First-principles data

According to GFN1-xTB (tight binding), Ga4Al3As7 in P1 has a transverse speed of sound in a polycrystal of 2.516 km/s and an elastic Debye temperature of 294.1 K.
According to PBEsol, Nd₃GeN in Pm-3m has a density of 7.929 g/cm³, a mean distance to the nearest neighbour of 2.584 Å, a lattice constant a of 4.773 Å and a mean distance from the Nd site to its 2 nearest neighbours of 2.387 Å.
According to r2SCAN, Au₄Ga₃Sb₃ in P3m1 has a volume of 22 Å³/atom.
At the r2SCAN+rVV10 level, Cr₃Ir in Pm-3n ((001) in-plane biaxial strain of +3%, no out-of-plane cell relaxation) shows a density of states within about 0.2 eV of the Fermi level of 1.545 states/eV per atom, an energy relative to the unstrained cell of 44.36 meV/atom and a mean in-plane stress, positive in tension of 17.98 GPa.